| formula | symmetry | system | method | remark | result |
|---|---|---|---|---|---|
| trigonal MnTiPSb | No. 156 | under 2 GPa pressure | DFT (PBEsol) | - | density of states within about 0.2 eV of the Fermi level 0.659 states/eV per atom; mean Fermi velocity 2.551 10⁵ m/s; spin polarisation near the Fermi level -36.37 %; largest spin moment on one atom 2.427 μB |
| CsCl-type YAg | - | - | DFT (PBEsol) | - | density of states within about 0.2 eV of the Fermi level 0.643 states/eV per atom; mean Fermi velocity 5.533 10⁵ m/s |
| rhombohedral InFeCrO₄ (indium iron chromium oxide) | No. 160 | - | MS2 | - | density of states within about 0.2 eV of the Fermi level 0.649 states/eV per atom; spin polarisation near the Fermi level -60.84 %; largest spin moment on one atom 3.775 μB |
| monoclinic Ti₃NiSi₄ (titanium nickel silicide) | No. 6 | +1.5% axial strain in the [001] direction | DFT (PBE) | - | density of states within about 0.2 eV of the Fermi level 0.608 states/eV per atom; energy relative to the unstrained cell 0.430 meV/atom; uniaxial stress, positive in tension 0.491 GPa |
| hexagonal LaIn₂Bi₂As (lanthanum indium bismuth arsenide) | No. 187 | under 1 GPa pressure | DFT-LDA | doubtful | density of states within about 0.2 eV of the Fermi level 0.151 states/eV per atom |
| hexagonal Pd₃Ni₃GeSi₂ | No. 174 | under 8 GPa pressure | DFT (PBEsol) | - | density of states within about 0.2 eV of the Fermi level 0.234 states/eV per atom |
| tetragonal CdCu₃S₄ (cadmium copper sulfide) | No. 99 | at the lattice parameters of CdSn₃S₄ | DFT (PBEsol) | - | density of states within about 0.2 eV of the Fermi level 0.596 states/eV per atom |
| MoC | F-43m | - | vdW-DF-C09 | - | density of states within about 0.2 eV of the Fermi level 0.621 states/eV per atom; mean Fermi velocity 3.805 10⁵ m/s |
| monoclinic Co₂InBi intermetallic | No. 4 | under 4 GPa pressure | r²SCAN+rVV10 | doubtful | density of states within about 0.2 eV of the Fermi level 0.620 states/eV per atom |
| Ni3Cu3Sn2 | R-3m | at 4 GPa | DFT (PBE) | - | density of states within about 0.2 eV of the Fermi level 0.417 states/eV per atom |
| monoclinic TiPt₃Si₃Ge | No. 6 | -2% axial strain in the [010] direction | DFT (PBEsol) | - | density of states within about 0.2 eV of the Fermi level 0.563 states/eV per atom; energy relative to the unstrained cell 2.169 meV/atom; uniaxial stress, positive in tension -2.116 GPa |
| tetragonal SnNiPF | No. 123 | under 4 GPa pressure | LDA (VWN) | - | density of states within about 0.2 eV of the Fermi level 1.035 states/eV per atom; mean Fermi velocity 2.384 10⁵ m/s; spin polarisation near the Fermi level -76.05 %; largest spin moment on one atom 0.619 μB |